DFT results

| compound | system | method | remark | d_O-In [angstrom] | d_O-Zn [angstrom] | distance from surface O to the bonded B atom of the adsorbate [angstrom] |
|---|---|---|---|---|---|---|
| a-InGaZnO<sub>4</sub> (6.9 OH/nm²) | surface O atom (bonded to In and Zn, and to B of the adsorbate; 0.5 Å below the adsorbate-free surface's top heavy atom) beside the adsorbed product of the step O-H* + O-BCl2* → (O)2BCl* + HCl (earlier: BCl3 binds at O-H and loses Cl as HCl), surface coverage 0.86 nm⁻² | r2SCAN+rVV10 | one small patch, and a learned potential made the glass; the surface is metastable, as it has a lower form; the product may have lower forms | 2.15 | 2.25 | 1.35 |